DFT results

* InBa2Te4 (space group No. 11), (100) slab, thickness t = 7.8 Å: HISS density of states within about 0.2 eV of the Fermi energy 0.071 states/eV per atom